Computed values

Q: What does r2SCAN+rVV10 give for the reaction B2H6 → B2H6* (in which its B-H bond parts) on amorphous Al2O3 with 7.2 OH per 100 Å² of surface (cell footprint 1.11 nm²) (remark: not checked against measurements; one patch of a glass that a learned potential made; other bonds change too; the slab has a lower form)?
A: The reaction energy (from the separated reactants to the adsorbed products) is -0.96 eV.

Task: estimate the ωB97M-V//r2SCAN+rVV10 result for the reaction N-H* + Hf(OtBu)4 → N-Hf(OtBu)3* + tBuOH (Hf(OtBu)4 = tetrakis(tert-butoxo)hafnium) on β-phase Si3N4(0001) covered by 6.0 OH and 6.0 NH per nm² (cell footprint 1.50 nm²) (remark: not checked against measurements; the slab has a lower form).
Answer: reaction energy (from the separated reactants to the separated products) -0.47 eV